| Compound | Space group | Case | Theory | Result |
|---|---|---|---|---|
| InGaP2 | No. 65 | - | N12 | lowest optical phonon at the zone centre (negative if imaginary) 56.25 cm⁻¹; mean electronic relative permittivity 9.210; long-wavelength refractive index (mean over directions) 3.035 |
| Cs2KAt3 | No. 164 | using the Rb2KAt3 cell parameters | DFT-PBEsol | lowest optical phonon at the zone centre (negative if imaginary) 35.87 cm⁻¹; mean electronic relative permittivity 3.416; long-wavelength refractive index (mean over directions) 1.848; birefringence (extraordinary less ordinary index) 0.012 |
| Zr4InC2S | No. 187 | - | DFT-PBEsol | lowest optical phonon at the zone centre (negative if imaginary) 75.32 cm⁻¹; resistivity from phonons at 300 K (in the basal plane) 18.03 μΩ cm; resistivity from phonons at 300 K (along c) 42.28 μΩ cm; electron-phonon coupling constant λ 0.215; electrons' mean free path at 300 K 12.73 nm |
| delafossite ScCuO2 | No. 166 | -1.2% uniaxial deformation along [0001] | DFT-PBEsol | lowest optical phonon at the zone centre (negative if imaginary) 130.0 cm⁻¹; mean lattice thermal conductivity at 300 K 13.90 W/(m K); lattice thermal conductivity across the c axis at 300 K 14.19 W/(m K); lattice thermal conductivity along the c axis at 300 K 13.31 W/(m K); mean lattice thermal conductivity at 300 K with a single isotope of each element 14.05 W/(m K) |